Calculated properties

According to RPBE//rev-vdW-DF2, Ir(111): O2* → 2 O* (remark: not checked against measurements) has a reaction energy at infinite separation of the adsorbed species of -2.16 eV.